Compound & Symmetry & Case & Functional & Remark & Result & experiment \\
\hline
La3Zn2Al & P4/mmm & (110) surface, 13.0 Å film & DFT-r2SCAN & - & surface energy per unit area 0.84 J m-2 & - \\
S$_2$Se$_6$Sn$_3$Ti & - & substitutional Te on the S site (next to 2 Sn and 1 Ti) in a sheet, 25% Te doping & WC & doubtful & VBM depth below vacuum 5.80 eV & - \\
Mg$_2$ScSn & P4/mmm & substitutional Bi on the Sn site, 1 out of 8 & DFT-r2SCAN & - & density of states N(E) averaged over approximately E$_F$ ± 0.4 eV 0.392 states/eV per atom & - \\
Al$_4$CuNi$_2$Pt & P4mm & - & r²SCAN+SOC & - & density of states N(E) averaged over approximately E$_F$ ± 0.4 eV 0.334 states/eV per atom & - \\
Cr & Pm-3n & (001) surface, 8.4 Å film & MACE-MPA-0 (machine-learned potential) & - & surface energy per unit area 3.07 J m-2 & Cr (phase not stated): mean surface energy 2.3 J/m² (at melting point) \\
Ca$_6$NiSb$_2$ & P$\bar{6}$2m & (10$\bar{1}$0) facet, 21.4 Å thick & DFT-r2SCAN & - & work function Φ 2.77 eV & - \\
Ga$_2$Os & Fddd & (001) facet, 10.9 Å thick & PET-MAD-S 1.6 (machine-learned potential) & - & surface energy per unit area 1.94 J m-2 & - \\
AuBaGaZn$_2$ & I4mm & substitutional Ca on the Ba site, 1 out of 5 & DFT-HSE06 & - & energy of substitution 0.15 eV & - \\
Hf4CN3 & P4/mmm & - & DFT-r2SCAN & - & a 3.221 Å; c-axis lattice parameter 9.110 Å & - \\
B$_2$Ba$_2$N$_6$Pb$_3$Sr & I4mm & - & DFT-PBEsol & doubtful: the gap is so narrow that the bands may be inverted & orientationally averaged effective hole mass (harmonic average) 0.238 m_e & - \\
B5PAs3Sb & R3m & (11-20) surface, 6.8 Å film & DFT-PBEsol & - & electron affinity 4.85 eV & - \\
Hf$_2$S$_4$Se$_2$Ta & Cm & - & DFT (LDA) & - & theoretical electronic band gap 0.00 eV & - \\
IrY$_5$Zn$_4$ & P4/mmm & neutral Ir-on-Zn antisite defect (14-fold site), cell size N$_{atoms}$ = 40 & vdW-DF2 & - & density of states N(E) averaged over approximately E$_F$ ± 0.4 eV 0.744 states/eV per atom & - \\
ordered In$_{0.2}$Ga$_{0.8}$Sb & I$\bar{4}$ & (100) facet, 9.8 Å thick & DFT-r2SCAN & - & VBM depth below vacuum 4.90 eV & - \\
CN$_2$Ta$_6$ & P$\bar{3}$m1 & neutral C-on-N antisite defect, cell size N$_{atoms}$ = 36 & SCAN+rVV10 & - & density of states N(E) averaged over approximately E$_F$ ± 0.4 eV 0.369 states/eV per atom & - \\
FeTi2O5 & Cmcm & neutral O vacancy (next to 2 Fe and 2 Ti), 48-atom cell & PBEsol0 & - & theoretical E$_{gap}$ (HOMO-LUMO) 0.579 eV; largest atomic spin magnetic moment 3.529 Bohr magnetons & - \\
AgPt$_2$Sc & I4/mmm & substitutional Cd on the Ag site, 1 out of 8 & r²SCAN+SOC & doubtful: it includes the strain energy of another functional's geometry & energy of substitution -0.42 eV & - \\
La$_3$N$_3$Ni$_2$P$_2$ & I4/mmm & (100) facet, 7.5 Å thick & DFT-HSE06 & doubtful: it includes the strain energy of another functional's geometry & surface energy per unit area 1.42 J m-2 & - \\
TaNbN2 & P-3m1 & neutral N interstitial, 36-atom cell & DFT-r2SCAN & - & density of states N(E) averaged over approximately E$_F$ ± 0.4 eV 0.321 states/eV per atom & - \\
ZrRuI6 & P31m & Sc substituting for Zr, 1 in 6 & SCAN+rVV10 & - & net μ$_{spin}$ per cell 1.002 Bohr magnetons; largest atomic spin magnetic moment 0.252 Bohr magnetons & - \\
double perovskite Ba$_2$CaO$_6$Te & - & (110) facet, 5.9 Å thick & HISS+SOC & - & theoretical electronic band gap 4.21 eV & - \\
Ba$_3$Nb$_2$O$_9$Sr & P$\bar{3}$m1 & substitutional Sc on the Ba site (12-fold site), 1 out of 9 & DFT (LDA) & doubtful: it includes the strain energy of another functional's geometry & energy of substitution 1.85 eV & - \\
NpRu2Si2 & I4/mmm & (100) surface, 8.2 Å film & DFT (LDA) & doubtful: the result may have an error that comes from the set-up or the analysis & largest atomic spin magnetic moment 3.374 Bohr magnetons & - \\
Cd$_5$MgTe$_6$ & P2 & neutral native Mg interstitial, cell size N$_{atoms}$ = 24 & DFT-r2SCAN & doubtful & net μ$_{spin}$ per cell 0.250 Bohr magnetons; largest atomic spin magnetic moment 0.043 Bohr magnetons & - \\